Calculated properties

Calculations on Ti₄Pt₄SnSi₃ (I4̄2m, No. 121) with DFT-PBEsol yield a min. optical phonon freq. at Γ (imag. as negative) of 105.8 cm^-1.
Calculations on InAlP₂ (P4̄m2, No. 115) (at 2 GPa) with hybrid DFT (HSE06) yield a lattice parameter along the a axis of 3.985 angstrom, a c-axis lattice parameter of 11.29 angstrom, a volumetric mass density of 3.774 g/cc, an avg. NN distance r_NN of 2.423 angstrom, a shortest In–X distance (X in the first shell) of 2.506 angstrom and a longest center-to-vertex distance in the In coordination polyhedron of 2.516 angstrom.
Calculations on Mn3Ga2Al (Cmmm) (+1.5% shear strain between [010] and [001]) with mBEEF yield a density of electronic states g(E) within roughly 0.2 eV on either side of the Fermi level of 0.467 states/eV per atom, a spin polarization ratio near the Fermi energy of -36.29 % and a maximum local spin moment of 2.931 μB.
With r2SCAN+D4, we obtain for Al₃InS₆ (Cm, No. 8) ((001) plane strained biaxially by +3%) (remark: without LO-TO splitting) a highest phonon wavenumber at q = 0 (without LO–TO splitting) of 507 cm^-1.